At the PBEsol+DMFT level, v(Mn)× in tetragonal Pt2MnTa (space group No. 123) (32-atom cell) shows a largest long-lived d-shell local moment in the paramagnetic state of 2.069 μ_B and a maximum instantaneous local moment of a d shell of 2.722 μ_B.